Formula, Space group, System, Method, Remark, Conduction-band effective mass [m₀], lab value
monoclinic K₂Ge₂Br₄ICl, "Pm, monoclinic", -, SCAN, doubtful, 0.35, -
CaAt2, P-3m1, -, HSE06+D3, -, 0.21, -
orthorhombic PbSe, "Cmcm, orthorhombic", in the PbS lattice, r2SCAN+rVV10, -, 0.18, unstrained PbSe (Fm-3m): electron mass = 0.07 m_e (300 K)
rhombohedral Pb₃Nb₂O₈, "R3̄m, rhombohedral", in the Ba₃Nb₂O₈ lattice, DFT-LDA, -, 1.60, -
hexagonal Kr, "P6₃/mmc, hexagonal", -, TASK, -, 0.53, "Kr (solid, Fm-3m): electron mass = 0.5 m_e (from Wannier series of methyl iodide impurity, impurity absorption spectra)"
rhombohedral Cd₂AlBiO₆, "R3, rhombohedral", -, r2SCAN meta-GGA, -, 0.19, -
monoclinic Mg₂Sc₂MnS₆, "C2/m, monoclinic", -, DFT (PBEsol), doubtful: the gap is so narrow that the bands may be inverted, 0.53, -
orthorhombic C₂N₂Se, "Pbca, orthorhombic", -, DFT-LDA, -, 1.59, -